| Crystal | Space group | System | Method | Remark | Result |
|---|---|---|---|---|---|
| Mn8FeCoPt6 | Fmmm | - | DFT-r2SCAN | not the ground state | electronic DOS in a window of about ±0.4 eV centered on the Fermi energy 0.395 states/eV per atom; spin polarization near E_F 10.04 %; largest atomic spin magnetic moment 3.963 μB |
| Li3Tl | Fm-3m | Cd substituting for Tl, 1 in 8 | DFT-PBEsol | - | electronic DOS in a window of about ±0.4 eV centered on the Fermi energy 0.381 states/eV per atom |
| Fe2CoSn | F-43m | - | DFT-r2SCAN | - | electronic DOS in a window of about ±0.4 eV centered on the Fermi energy 0.725 states/eV per atom; spin polarization near E_F -52.30 %; largest atomic spin magnetic moment 2.955 μB |
| Mg4RhAu2Ag | R-3m | - | DFT-r2SCAN | - | electronic DOS in a window of about ±0.4 eV centered on the Fermi energy 0.311 states/eV per atom |
| BaAuAgGe2 | I-4m2 | neutral Ge vacancy (VGe), supercell size: 25 atoms | r2SCAN+SOC | - | electronic DOS in a window of about ±0.4 eV centered on the Fermi energy 0.362 states/eV per atom |
| HfSnS2Te2 | P3m1 | - | r2SCAN+D3(BJ)+SOC | - | electronic DOS in a window of about ±0.4 eV centered on the Fermi energy 0.260 states/eV per atom |
| MgZr3Pd12 | P4/mmm | neutral Zr vacancy (site 1 of 2), 32-atom cell | DFT-PBEsol | - | electronic DOS in a window of about ±0.4 eV centered on the Fermi energy 0.735 states/eV per atom |
| V2Ir3Al | P4/mmm | - | r2SCAN+SOC | - | electronic DOS in a window of about ±0.4 eV centered on the Fermi energy 0.751 states/eV per atom |
| WPd5Cu4 | P4/mmm | neutral Cu vacancy (site 2 of 2), 40-atom cell | r2SCAN+SOC | - | electronic DOS in a window of about ±0.4 eV centered on the Fermi energy 0.718 states/eV per atom |
| MgTiGa2 | P4/mmm | Al atom occupying a Mg lattice site (AlMg), site fraction 1/8 | DFT-r2SCAN | - | electronic DOS in a window of about ±0.4 eV centered on the Fermi energy 0.406 states/eV per atom |
| Co3Zn | P-6m2 | - | DFT (LDA) | - | electronic DOS in a window of about ±0.4 eV centered on the Fermi energy 1.109 states/eV per atom; spin polarization near E_F -7.81 %; largest atomic spin magnetic moment 1.379 μB |
| TiRuP | P31m | S atom occupying a P lattice site (SP) (next to 6 Ru and 3 Ti), site fraction 1/9 | rev-vdW-DF2 | - | electronic DOS in a window of about ±0.4 eV centered on the Fermi energy 0.656 states/eV per atom |